With r²SCAN+rVV10, we obtain for reconstructed clean C54-TiSi₂(001) after adsorption of 5.1 N per nm² (1.57 nm^2 surface supercell) (remark: a rebuilt layer, which a real surface needn't reach; from a provisional projection) a mean ICOHP of the intact back bonds to Si, Ti before the modification (surface Si bonded to 1 N of the added atoms) of -2.44 eV and a mean ICOHP of the intact back bonds to Si, Ti after the modification (surface Si bonded to 1 N of the added atoms) of -2.36 eV.